DFT results

Calculations on MgSc2Ru [P4/mmm] with vdW-DF3-opt2 yield a density of states N(E) averaged over approximately E_F ± 0.2 eV of 0.564 states/eV per atom, a mean carrier speed at the Fermi energy of 3.248 10⁵ m/s, a Hill-averaged shear modulus G_H of 37.11 GPa, an aggregate Young's modulus Y (VRH) of 94.70 GPa, an elastic stiffness constant C11 of 176.6 GPa and an elastic stiffness constant C12 of 37.78 GPa.

With GGA-PBEsol, we obtain for Sc4SiGeTe2 [P2/m, #10] a density of states N(E) averaged over approximately E_F ± 0.2 eV of 0.207 states/eV per atom.